| crystal | symmetry | method | remark | ΔE_mix vs. I4/mmm ZrNbSn and I4/mmm ZrNbGe [meV/atom] |
|---|---|---|---|---|
| Zr4Nb4SnGe3 | Amm2 | rVV10 | doubtful: it includes the strain energy of another functional's geometry | 20.68 |